Calculated properties

compound & space group & functional & remark & top optical phonon [cm-1] \\
\hline
TaNbIr$_{4}$Al$_{6}$ & I4/mmm, no. 139 & GGA-PBEsol & without LO-TO splitting & 435 \\